Calculated properties

ZrMoSi$_2$C$_4$ (P3m1, no. 156), P3m1-type order, 20% pairs of dissimilar atoms
functional: DFT-PBEsol
theoretical band gap: 0.00 eV